First-principles data

Crystal	Case	Method	Remark	Result
an O vacancy near the interface of amorphous Al2O3 on amorphous In3GaZn2O8	5.2 Å into the amorphous Al2O3 from interface 2, at a site bonded to 3 Al, Fermi level at the VBM of amorphous In3GaZn2O8, against O2 molecules	DFT-r2SCAN	one site in one model; the defect moves or rebonds away from this site; a lower structure may be missing; not checked against measurements	formation energy (q = +2) 0.48 eV
gas-phase reaction IrCp(CO)(thf) → IrCp(CO) + THF	thf: tetrahydrofuran	CCSD(T)//PBE0-D3(BJ)	not checked against measurements; a ground state's spin is unsure	reaction enthalpy for bond cleavage at 298 K 117.6 kJ/mol
AlN(10-10), with one NH2 on each top Al and one H on each top N	-	r²SCAN+rVV10	a thin slab's edges, which may be those of its other face	valence band edge position vs. vacuum -5.27 eV
amorphous InGaZnO4 of low density (5.53 g/cm³)	O atom (bonded to 4 In at 2.11 to 2.56 Å), defect-free, quenched sample 5	r²SCAN with semicore states	such values missed their lab check; a learned potential made the glass	¹⁷O quadrupole coupling C_Q (eQV_zz/h) 2.19 MHz